Compound & System & Functional & Remark & Transition level above valence band of monoclinic HfO2 (+1/0) [eV] \\
\hline
O vacancy near the interface of m-HfO2(001) on a-SiO2 & z = 1.9 Å into a-SiO2 (z = 0 at interface 2), bonding neighbors: 2 Si & HISS & one site in one model; a metastable level in HSE06; the same calculation in HSE06 missed its lab check & 1.59 \\